crystal & case & theory & remark & lower bound on log10(r$_{uptake}$ on Mo(110) / r$_{uptake}$ on SiOCH) at 150 °C & log10(uptake rate on Mo(110) / uptake rate on SiOCH) at 150 °C, upper limit \\
\hline
bare Mo(110) vs. methylated amorphous SiO$_{2}$ standing in for SiOCH, σ(Si-CH$_{3}$) = 2.8 nm⁻², σ(OH) = 1.4 nm⁻² & initial uptake of bis(ethylcyclopentadienyl)ruthenium after the inhibitor 3-hexyne (100 Pa; a layer with a one-molecule gap in each cell wherever it stays), precursor gas at 10 Pa & transition-state theory on r2SCAN+rVV10 (no better than guessing on published processes) & this method missed its lab check on sticking probabilities; first steps on ideal surfaces, not a film's selectivity; one patch of a glass that a learned potential made; the limits are for a further step that takes 1 s or no time; the slab may have a lower form; this approach missed its lab check on selectivity; uptake on Mo(110) is rough; uptake on SiOCH may be too high & 16.3 & 20.2 \\